formula; space group; system; method; remark; result
Al4Fe2Mn; R-3m; at a pressure of 10 GPa; PBEsol+DMFT; -; calculated band gap 0.00 eV
Ge3Si2C; Cm; at a pressure of 12 GPa; optB88-vdW; -; density of states within about 0.2 eV of the Fermi energy 0.089 states/eV per atom
CdZn2Sn3S3Se3; Cm; -; HSE; -; calculated direct band gap 1.596 eV
wolframite-type indium orthoniobate; -; +1.5% axial strain along [010] at fixed cross-section; r²SCAN; doubtful; electron band mass 1.15 m_0